DFT results

Mo₂CaO₇ [P2₁], Ag atom occupying a Ca lattice site | the study of a defect (r2SCAN, against HSE06's band edges) | E_f(defect) at EF = (EV + EC)/2 for the most favorable chemical potentials 0.67 eV
Ca3Ag3In8 [Immm], (123) surface | r²SCAN | E_surf 0.76 J m-2
FeNb₈Ti₇C₁₆ [P-1] | r²SCAN | rigidity modulus 199 GPa | Young's modulus 481 GPa
Ru₂ZrY [P4/mmm], (102) surface | r²SCAN | E_surf 2.05 J m-2
Hf₂ScSb [Cmcm] | GGA-PBEsol | rigidity modulus 47 GPa | Young's modulus 120 GPa
AuPtAsS₂ [Cmc2₁] | r²SCAN | theoretical density 8.84 g/cm3 | energy relative to competing phases 55 meV atom⁻¹ | atomisation energy per atom 3.89 eV per atom
Sc₆SeO₁₂ [R-3] | HSE | calculated Eg^dir 4.55 eV
Al₁₅ScCu₁₆Se₂₄S₈ [P1] | B3LYP | magnetic moment per atom 0.00 μB/atom